Relaxed structures from a DFT study of Mg on Zn's site at the perfect screw dislocation in ZnS (F-43m)

They can include metastable forms and reference structures, such as a clean host or a free molecule. Learned potentials proposed many of the starting structures, and made any amorphous part.

The defect in the dipole's cell (MgS288Zn287), relaxed in r2SCAN:
576
Lattice="20.1315 -18.6379 1.9058 19.5898 18.6379 -1.9058 0 0 15.2456" pbc="T T T"
Zn 13.951 9.657 -0.69
Zn 27.185 9.745 -0.743
Zn 24.976 6.637 -0.648
S 24.98 8.969 -0.599
S 13.951 11.983 -0.641
S 22.779 5.847 -0.536
Zn 18.361 6.572 -0.531
S 18.364 8.905 -0.54
Zn 20.559 9.703 -0.51
S 20.552 12.034 -0.393
Zn 16.141 12.769 -0.438
Zn 22.744 12.833 -0.428
S 16.106 15.093 -0.185
S 22.7 15.162 -0.199
Zn 18.284 15.9 -0.128
S 1.879 -0.385 0.172
Zn 4.059 0.426 0.22
Zn 37.165 0.344 0.264
Zn 11.922 -2.742 0.398
S 34.975 -0.469 0.365
S 8.47 -0.348 0.411
S 4.031 2.75 0.445
S 29.589 -3.445 0.468
Zn 6.221 3.539 0.617
Zn 32.729 3.456 0.649
Zn 29.636 -5.774 0.743
S 6.226 5.867 0.663
Zn 30.48 0.394 0.799
S 32.712 5.792 0.793
S 30.512 2.71 0.857
Zn 8.435 6.616 0.88
Zn 10.636 9.732 0.934
Zn 28.292 6.618 1.027
Zn 9.796 -5.761 1.13
S 10.656 2.683 1.063
S 12.852 5.785 1.115
S 28.29 8.953 1.136
Zn 10.636 0.356 1.157
S 26.086 5.866 1.244
S 15.059 8.883 1.228
S 7.593 -6.556 1.312
Zn 12.866 3.448 1.264
Zn 26.082 3.538 1.292
Zn 15.057 6.552 1.275
Zn 23.868 9.736 1.324
S 9.81 -3.428 1.363
S 17.286 2.68 1.44
S 19.474 5.811 1.381
Zn 21.668 6.609 1.372
S 21.672 8.942 1.388
Zn 17.256 9.67 1.363
Mg 31.746 -2.692 1.49
S 28.32 -0.343 1.498
S 23.892 2.749 1.461
Zn 19.478 3.48 1.488
S 17.251 12 1.464
S 23.863 12.069 1.456
Zn 19.44 12.8 1.526
Zn 5.294 -2.664 1.639
S 15.129 -0.458 1.565
S 21.74 -0.385 1.734
Zn 17.315 0.351 1.652
Zn 23.92 0.424 1.685
Zn 21.58 15.936 1.736
S 19.398 15.127 1.756
S 19.661 -3.512 2.054
Zn 15.257 -2.762 2.071
Zn 21.844 -2.704 2.071
S 5.169 -0.357 2.108
S 38.302 -0.419 2.134
Zn 0.765 0.389 2.1
S 26.262 -3.454 2.208
Zn 19.746 -15.161 2.325
S 17.517 -6.637 2.345
Zn 19.707 -5.839 2.283
S 13.085 -3.556 2.31
Zn 28.421 -2.622 2.25
Zn 33.848 0.338 2.329
Zn 7.339 0.451 2.319
S 17.553 -15.961 2.376
S 19.742 -12.828 2.43
Zn 21.937 -12.031 2.44
S 21.939 -9.698 2.422
Zn 17.524 -8.966 2.446
S 24.128 -6.573 2.351
Zn 15.327 -12.081 2.537
Zn 24.137 -8.906 2.486
Zn 26.329 -5.792 2.459
S 33.836 2.675 2.526
S 7.336 2.769 2.534
S 15.327 -9.75 2.581
Zn 13.107 -5.871 2.553
S 31.65 -0.431 2.581
S 28.565 -9.685 2.672
S 30.77 -6.566 2.704
Zn 31.607 6.589 2.727
Zn 29.397 3.498 2.813
S 9.542 5.82 2.815
Zn 10.904 -8.915 2.867
Zn 9.54 3.485 2.923
S 29.4 5.831 2.907
S 11.741 8.923 2.871
S 10.904 -6.58 2.989
Zn 11.747 6.587 2.991
Zn 13.951 9.658 3.12
Zn 27.185 9.745 3.069
Zn 32.98 -5.859 3.161
Zn 6.474 -5.785 3.249
S 11.806 -0.518 3.213
S 13.97 2.653 3.202
S 27.196 2.772 3.189
S 16.166 5.778 3.197
Zn 24.977 6.638 3.163
S 24.981 8.97 3.212
S 13.954 11.984 3.171
Zn 16.168 3.444 3.323
S 22.78 5.848 3.275
Zn 18.362 6.572 3.28
S 18.365 8.905 3.271
Zn 20.56 9.703 3.301
S 32.992 -3.548 3.445
Zn 8.593 -2.619 3.423
Zn 13.983 0.312 3.421
Zn 27.199 0.454 3.407
S 20.592 2.716 3.406
Zn 22.782 3.517 3.363
S 20.553 12.034 3.419
Zn 16.143 12.77 3.375
Zn 22.745 12.833 3.384
S 6.424 -3.447 3.496
S 18.441 -0.419 3.588
S 25.029 -0.358 3.609
Zn 20.625 0.389 3.617
S 16.121 15.093 3.643
S 22.7 15.162 3.612
Zn 35.151 -2.76 3.664
Zn 18.295 15.904 3.69
Zn 18.549 -2.736 3.937
S 16.37 -3.543 3.995
S 22.965 -3.477 4.007
S 1.881 -0.383 3.983
Zn 4.06 0.427 4.031
Zn 25.148 -2.665 4.073
Zn 37.183 0.357 4.073
S 20.863 -15.921 4.217
S 20.821 -6.603 4.202
Zn 16.409 -5.866 4.247
Zn 23.013 -5.806 4.236
Zn 11.922 -2.741 4.21
S 34.999 -0.452 4.17
S 8.47 -0.348 4.222
Zn 16.446 -15.183 4.304
Zn 23.053 -15.12 4.26
S 23.051 -12.789 4.348
Zn 18.635 -12.061 4.343
S 18.635 -9.729 4.35
Zn 20.83 -8.934 4.32
S 29.684 -3.416 4.313
S 4.032 2.751 4.257
S 16.438 -12.85 4.426
S 25.254 -9.667 4.408
S 14.219 -6.648 4.448
S 27.458 -6.553 4.395
Zn 6.222 3.54 4.428
Zn 25.248 -12 4.46
Zn 14.219 -8.975 4.5
Zn 32.727 3.461 4.466
S 6.226 5.868 4.474
Zn 27.459 -8.892 4.55
Zn 29.661 -5.752 4.566
Zn 30.498 0.395 4.6
S 32.714 5.797 4.606
S 12.011 -9.714 4.743
S 30.513 2.716 4.68
Zn 8.434 6.616 4.691
Zn 10.635 9.726 4.747
Zn 28.292 6.621 4.843
Zn 9.796 -5.76 4.941
S 10.656 2.684 4.873
S 12.851 5.786 4.924
S 28.29 8.955 4.948
Zn 10.636 0.356 4.968
S 15.059 8.882 5.038
S 7.593 -6.555 5.123
Zn 12.865 3.448 5.074
Zn 26.081 3.541 5.106
S 26.085 5.869 5.057
Zn 15.057 6.551 5.086
Zn 23.869 9.735 5.135
S 9.81 -3.428 5.175
S 19.474 5.811 5.192
Zn 21.669 6.609 5.183
S 21.672 8.942 5.199
Zn 17.256 9.668 5.175
Zn 31.802 -2.73 5.322
S 28.333 -0.337 5.313
S 17.286 2.68 5.25
S 23.892 2.751 5.273
Zn 19.478 3.48 5.299
S 17.252 11.998 5.276
S 23.864 12.069 5.267
Zn 19.441 12.799 5.338
Zn 5.294 -2.664 5.45
S 15.129 -0.457 5.376
S 21.74 -0.384 5.545
Zn 17.315 0.35 5.463
Zn 23.919 0.426 5.497
Zn 21.583 15.935 5.55
S 19.402 15.126 5.573
S 19.663 -3.511 5.865
Zn 15.256 -2.762 5.882
Zn 21.845 -2.703 5.883
S 5.168 -0.358 5.92
S 38.307 -0.416 5.947
Zn 0.769 0.391 5.913
S 26.292 -3.446 6.018
Zn 19.753 -15.154 6.137
Zn 19.708 -5.837 6.095
S 13.085 -3.555 6.121
Zn 28.464 -2.613 6.075
Zn 33.845 0.315 6.123
Zn 7.339 0.451 6.13
S 17.56 -15.951 6.187
S 19.746 -12.822 6.242
S 21.944 -9.694 6.233
S 17.519 -6.635 6.157
S 24.136 -6.567 6.162
Zn 15.329 -12.078 6.349
Zn 21.941 -12.026 6.252
Zn 17.526 -8.965 6.258
Zn 24.141 -8.901 6.297
Zn 26.338 -5.784 6.27
S 31.667 -0.513 6.34
S 33.832 2.657 6.335
S 7.335 2.769 6.346
S 15.328 -9.747 6.393
Zn 13.107 -5.87 6.365
S 28.563 -9.686 6.484
S 30.766 -6.576 6.521
Zn 31.607 6.588 6.54
Zn 29.395 3.499 6.628
S 9.542 5.819 6.626
Zn 10.904 -8.914 6.68
Zn 9.539 3.484 6.734
S 29.399 5.831 6.722
S 11.741 8.919 6.683
S 10.904 -6.579 6.801
Zn 11.747 6.583 6.803
Zn 13.95 9.657 6.928
Zn 27.185 9.745 6.882
Zn 32.971 -5.869 6.966
S 11.806 -0.519 7.024
S 13.97 2.652 7.012
S 27.194 2.773 7.001
S 16.166 5.776 7.007
Zn 24.976 6.638 6.976
S 24.981 8.97 7.025
S 13.952 11.984 6.975
Zn 6.475 -5.785 7.061
Zn 16.168 3.443 7.134
S 22.779 5.848 7.087
Zn 18.362 6.571 7.091
S 18.366 8.903 7.082
Zn 20.56 9.701 7.112
S 32.952 -3.555 7.223
Zn 8.593 -2.619 7.234
Zn 13.982 0.311 7.232
Zn 27.198 0.454 7.214
S 20.591 2.717 7.218
Zn 22.781 3.518 7.175
S 20.554 12.033 7.23
Zn 16.141 12.769 7.184
Zn 22.746 12.832 7.195
S 6.424 -3.448 7.307
S 18.44 -0.418 7.399
S 25.028 -0.358 7.419
Zn 20.624 0.389 7.428
S 16.105 15.092 7.443
S 22.702 15.161 7.425
Zn 35.123 -2.762 7.464
Zn 18.283 15.901 7.498
Zn 18.548 -2.736 7.747
S 16.369 -3.543 7.806
S 22.97 -3.476 7.815
S 1.881 -0.384 7.796
Zn 4.06 0.426 7.844
Zn 25.156 -2.665 7.876
Zn 37.177 0.351 7.883
S 20.865 -15.919 8.029
S 20.822 -6.603 8.013
Zn 23.015 -5.805 8.045
Zn 11.922 -2.742 8.021
S 34.991 -0.458 7.978
S 8.469 -0.349 8.033
Zn 16.44 -15.19 8.115
Zn 23.054 -15.119 8.072
Zn 20.83 -8.934 8.131
Zn 16.408 -5.866 8.058
S 29.67 -3.425 8.142
S 4.031 2.75 8.069
S 16.436 -12.855 8.238
S 23.051 -12.789 8.16
Zn 18.633 -12.063 8.154
S 18.635 -9.73 8.161
S 25.253 -9.668 8.22
S 27.456 -6.557 8.208
Zn 6.221 3.538 8.24
Zn 25.249 -12 8.272
Zn 14.219 -8.976 8.312
S 14.218 -6.649 8.259
Zn 32.725 3.448 8.273
S 6.225 5.866 8.286
Zn 27.458 -8.894 8.362
Zn 29.658 -5.759 8.383
Zn 30.498 0.357 8.394
S 32.712 5.786 8.416
S 30.516 2.685 8.481
Zn 8.434 6.613 8.503
S 12.011 -9.715 8.556
Zn 10.634 9.719 8.559
S 10.655 2.682 8.685
S 12.852 5.782 8.736
Zn 28.292 6.618 8.658
Zn 9.796 -5.761 8.753
Zn 10.636 0.355 8.78
S 15.061 8.877 8.844
S 28.29 8.953 8.762
S 7.593 -6.556 8.935
Zn 12.865 3.446 8.886
Zn 26.079 3.54 8.918
S 26.084 5.868 8.869
Zn 15.057 6.547 8.895
Zn 23.868 9.735 8.947
S 9.81 -3.428 8.986
S 19.473 5.811 9.005
Zn 21.668 6.609 8.995
S 21.671 8.941 9.012
Zn 17.256 9.667 8.985
Zn 31.78 -2.741 9.125
S 28.328 -0.348 9.12
S 17.285 2.68 9.062
S 23.89 2.75 9.085
Zn 19.478 3.48 9.111
S 17.252 11.997 9.085
S 23.863 12.068 9.079
Zn 19.441 12.798 9.148
S 15.128 -0.458 9.188
Zn 5.295 -2.664 9.262
Zn 17.314 0.35 9.275
Zn 23.917 0.425 9.306
S 21.738 -0.385 9.355
S 19.398 15.125 9.379
Zn 21.58 15.934 9.359
S 19.66 -3.512 9.674
Zn 15.256 -2.763 9.693
Zn 21.843 -2.704 9.688
S 5.168 -0.359 9.732
Zn 0.764 0.388 9.725
S 26.28 -3.451 9.83
S 38.3 -0.419 9.759
Zn 19.749 -15.157 9.948
Zn 19.706 -5.839 9.905
S 13.085 -3.556 9.933
Zn 28.45 -2.622 9.896
Zn 33.839 0.308 9.934
Zn 7.338 0.449 9.942
S 17.556 -15.956 9.998
S 21.941 -9.696 10.044
S 17.517 -6.638 9.967
S 24.132 -6.571 9.973
S 19.744 -12.825 10.053
Zn 21.939 -12.029 10.063
Zn 17.524 -8.968 10.069
Zn 24.139 -8.904 10.109
Zn 26.334 -5.788 10.082
S 33.829 2.651 10.146
Zn 15.326 -12.084 10.16
S 15.327 -9.752 10.204
Zn 13.107 -5.871 10.177
S 31.662 -0.523 10.151
S 7.335 2.767 10.157
S 28.562 -9.69 10.295
S 30.765 -6.584 10.335
Zn 31.606 6.581 10.35
Zn 29.401 3.478 10.432
S 9.541 5.815 10.438
Zn 10.903 -8.916 10.493
Zn 9.539 3.481 10.546
S 29.401 5.815 10.531
S 11.741 8.912 10.495
S 10.903 -6.581 10.613
Zn 11.746 6.578 10.614
Zn 13.952 9.644 10.736
Zn 27.184 9.746 10.693
Zn 32.97 -5.878 10.774
S 11.806 -0.519 10.836
S 13.97 2.652 10.825
S 27.194 2.767 10.811
S 16.164 5.778 10.82
Zn 24.974 6.638 10.788
S 24.98 8.97 10.836
S 13.958 11.968 10.776
Zn 6.474 -5.785 10.873
Zn 16.168 3.444 10.947
S 22.778 5.847 10.898
Zn 18.361 6.572 10.903
S 18.364 8.904 10.894
Zn 20.559 9.702 10.924
S 32.948 -3.564 11.013
Zn 8.593 -2.619 11.046
Zn 13.983 0.311 11.044
Zn 27.195 0.448 11.021
S 20.591 2.715 11.03
Zn 22.78 3.517 10.987
S 20.552 12.033 11.042
Zn 16.142 12.766 10.993
Zn 22.745 12.832 11.007
S 6.424 -3.448 11.119
S 18.44 -0.42 11.211
S 25.024 -0.36 11.228
Zn 20.624 0.388 11.24
S 16.109 15.089 11.246
S 22.7 15.161 11.235
Zn 35.117 -2.767 11.272
Zn 18.285 15.9 11.306
S 16.369 -3.545 11.618
S 22.956 -3.48 11.623
Zn 18.548 -2.738 11.559
S 1.878 -0.385 11.608
Zn 25.137 -2.668 11.68
Zn 37.169 0.347 11.696
Zn 4.058 0.424 11.655
S 20.861 -15.922 11.841
S 20.817 -6.606 11.824
Zn 11.922 -2.742 11.833
S 34.982 -0.463 11.792
S 8.47 -0.349 11.845
Zn 16.437 -15.194 11.926
Zn 23.051 -15.122 11.884
Zn 20.827 -8.938 11.943
Zn 16.408 -5.868 11.869
Zn 23.009 -5.809 11.855
S 4.029 2.748 11.88
S 16.433 -12.859 12.049
S 23.049 -12.791 11.971
Zn 18.63 -12.066 11.966
S 18.632 -9.734 11.973
S 25.25 -9.671 12.031
S 27.452 -6.561 12.019
S 29.664 -3.433 11.952
Zn 25.246 -12.004 12.083
Zn 14.218 -8.979 12.123
S 14.217 -6.652 12.071
Zn 32.724 3.443 12.085
Zn 6.22 3.535 12.051
S 6.223 5.863 12.097
Zn 27.456 -8.899 12.174
Zn 29.655 -5.766 12.193
Zn 30.493 0.339 12.217
S 32.71 5.781 12.228
S 30.516 2.671 12.293
Zn 8.432 6.609 12.314
S 12.01 -9.721 12.367
Zn 10.632 9.711 12.37
S 10.656 2.682 12.497
S 12.851 5.784 12.549
Zn 28.292 6.616 12.462
Zn 9.796 -5.761 12.565
Zn 10.636 0.355 12.592
S 28.289 8.951 12.57
S 7.593 -6.555 12.747
Zn 12.865 3.447 12.699
Zn 26.079 3.538 12.726
S 26.084 5.866 12.679
Zn 15.056 6.551 12.71
S 15.058 8.882 12.662
S 9.81 -3.428 12.798
S 19.473 5.811 12.816
Zn 21.668 6.609 12.806
S 21.671 8.941 12.823
Zn 17.254 9.668 12.797
Zn 23.867 9.736 12.758
Zn 31.779 -2.766 12.925
S 28.321 -0.358 12.928
S 17.285 2.68 12.874
S 23.89 2.748 12.896
Zn 19.478 3.479 12.923
S 17.25 11.998 12.897
S 23.863 12.069 12.891
S 15.129 -0.458 13
Zn 19.439 12.799 12.96
Zn 5.294 -2.664 13.073
Zn 17.315 0.35 13.086
Zn 23.917 0.423 13.117
S 21.738 -0.386 13.168
S 19.398 15.126 13.19
Zn 21.58 15.934 13.171
S 19.659 -3.514 13.487
Zn 15.257 -2.763 13.505
Zn 21.841 -2.706 13.502
S 5.168 -0.358 13.543
Zn 0.76 0.387 13.536
S 26.253 -3.458 13.63
S 38.296 -0.421 13.571
Zn 19.705 -5.84 13.717
S 13.085 -3.556 13.744
Zn 28.42 -2.639 13.694
S 17.553 -15.96 13.81
Zn 19.746 -15.16 13.759
S 17.516 -6.639 13.779
S 24.124 -6.576 13.783
Zn 33.833 0.302 13.752
Zn 7.338 0.45 13.754
S 19.741 -12.829 13.864
Zn 21.936 -12.032 13.874
S 21.938 -9.7 13.856
Zn 17.522 -8.969 13.881
Zn 24.135 -8.909 13.92
Zn 26.323 -5.793 13.889
Zn 15.324 -12.087 13.971
S 15.325 -9.755 14.015
Zn 13.107 -5.871 13.988
S 31.658 -0.541 13.985
S 33.826 2.647 13.959
S 7.335 2.768 13.969
S 28.559 -9.695 14.106
S 30.764 -6.594 14.143
Zn 29.395 3.489 14.233
Zn 31.606 6.584 14.159
Zn 10.903 -8.917 14.302
S 9.541 5.818 14.25
S 29.4 5.823 14.338
S 11.741 8.918 14.309
S 10.904 -6.581 14.424
Zn 9.539 3.483 14.358
Zn 11.747 6.583 14.427
Zn 32.978 -5.907 14.573
S 11.806 -0.519 14.648
S 13.97 2.653 14.637
S 27.195 2.766 14.62
S 16.165 5.778 14.632
Zn 6.473 -5.784 14.684
S 32.962 -3.606 14.785
Zn 27.195 0.447 14.828
S 20.592 2.715 14.841
Zn 16.168 3.444 14.758
Zn 22.782 3.517 14.798
S 6.424 -3.447 14.93
Zn 8.593 -2.619 14.858
Zn 13.983 0.311 14.856
S 18.441 -0.419 15.023
S 25.025 -0.361 15.04
Zn 35.116 -2.78 15.075
Zn 20.625 0.388 15.052
S 16.37 -3.544 15.43
S 22.957 -3.48 15.438
Zn 18.549 -2.737 15.372
Zn 25.14 -2.67 15.495
S 20.817 -6.607 15.636
S 20.86 -15.923 15.652
Zn 16.435 -15.197 15.738
Zn 23.05 -15.123 15.695
Zn 16.408 -5.867 15.681
Zn 23.009 -5.809 15.668
S 23.047 -12.793 15.782
Zn 18.629 -12.068 15.777
S 18.632 -9.734 15.784
S 25.246 -9.675 15.843
Zn 20.827 -8.938 15.754
S 27.438 -6.57 15.828
S 16.432 -12.861 15.861
Zn 25.245 -12.006 15.895
Zn 14.218 -8.978 15.934
S 14.218 -6.65 15.882
Zn 27.452 -8.906 15.985
S 12.01 -9.718 16.177
